Simulation summary

According to HSE06, a substitutional Ge impurity at the As site (Ge_As) (site 2 of 2) in In3N2As (P3m1, No. 156) (sublattice concentration 1/6) (remark: doubtful) has a net spin magnetic moment per cell of 0.000 Bohr magnetons and a largest single-site spin moment (m_max) of 0.000 Bohr magnetons.
At the rMS-RPBEl level, neutral Co on the Al site (Co_Al) in FeCoNiAl (F-43m, No. 216) (32-atom simulation cell) (remark: doubtful) shows a net spin magnetic moment per cell of 42.46 Bohr magnetons.